First-principles data

Formula; Case; Functional; Remark; Result
α-cristobalite SiO2(101) with 4.9 single silanols per nm²; "reaction O-Fe(C5H5)* + H2O + H2O → O-Fe(OH)* + CpH + H2O (co-reactant's ligand exchange; following O-H* + FeCp2 → O-Fe(C5H5)* + CpH; the grafted Fe is bonded to one O and one OH of the surface), 1.63 nm² cell"; r²SCAN+rVV10; not checked against measurements; "co-adsorption energy of the two molecules in the initial state, with negative values meaning binding -1.56 eV; net reaction energy including product desorption, from separated reactants to separated products 0.28 eV; reaction energy from separated reactants to adsorbed products, before desorption -1.73 eV; total E_des of the two product gases 2.01 eV"
amorphous Si3N4 with 4.3 F and 4.3 NH per nm²; etch step (*N)2(*NH)SiF + HF(g) + H2O(g) → (*N)2SiF2···*NH2 + H2O(g) (HF adding across the Si-N back bond (to *NH), with H2O as the proton's relay), at the Si that starts bonded to F at 1.59, N at 1.69, N at 1.80 and N at 1.84 Å, 1.16 nm² cell; rev-vdW-DF2//r²SCAN+rVV10; "not checked against measurements; one patch of a glass that a learned potential made; one site of one small amorphous model; the surface is metastable, as it has a lower form"; energy change on co-adsorbing the two unreacted molecules (negative means bound) -1.26 eV